Y$_3$ZrN$_4$ (space group Pm-3m) / r²SCAN / magnetic moment 0.00 μB/atom
Ta8Pd40Au16Si (space group Pmmm), no spin / r²SCAN / formation energy -0.29 eV/atom
Ba2LaBiO6 (space group P21/c) / HSE06 / formation energy -2.40 eV/atom
Ca$_5$VO$_6$ (131) surface (space group C2/m) / r²SCAN+U / adsorption energy of NH3 on a metal or metalloid ion -0.68 eV
monoclinic niobium ditelluride, scheme: MBD-FI, parts: layers / HSE06 without dispersion (on r²SCAN+D4's structures) / exfoliation energy in HSE06 without a dispersion term 6.3 meV/Å²
Ba$_3$Si$_4$P$_6$ (space group P2$_1$/m) / r²SCAN / density 3.72 g/cm³ / energy above competing phases -1 meV/atom / cohesive energy 4.29 eV/atom
Mg$_2$CdZn$_2$S$_5$ (space group I-4m2) / a fit to the RPA's screening (on r²SCAN's bands) / inverse range of the screening 1.23 Å⁻¹
LaAlSi$_2$ (space group P-3m1) / r²SCAN / bulk modulus 79 GPa
Ba$_2$Ga$_7$Sn (space group P-4m2) / r²SCAN+rVV10 / bulk modulus 54 GPa
BaNd$_2$ZnO$_5$ (101) surface (space group I4/mcm) / r²SCAN+rVV10 / surface energy 1.46 J/m2
Ga7BN8 (space group Cm), (001) surface / band alignment in G0W0 (on r²SCAN's bands) (remark: from the mean of two faces 0.4 eV apart) / ionisation energy by G0W0 7.04 eV / electron affinity by G0W0 3.31 eV
Hf2AlSi (space group Amm2) / r²SCAN / bulk modulus 139 GPa
rock-salt lead telluride (space group Fm-3m) / r²SCAN / magnetic moment 0.00 μB/atom
Cd3BeS4 (space group I-42m), Ga on Be's site / the study of a defect (r²SCAN, against HSE06's band edges) / defect's formation energy in mid-gap, under the growth that favours it -0.58 eV / defect's formation energy in mid-gap on its cheapest site, under the growth that favours it -0.58 eV
Zr$_6$O (space group P-31m) / r²SCAN / formation energy -0.86 eV/atom
Pt$_6$AlSn (112) surface (space group P4/mmm) / RPBE / adsorption energy of CO by RPBE -1.54 eV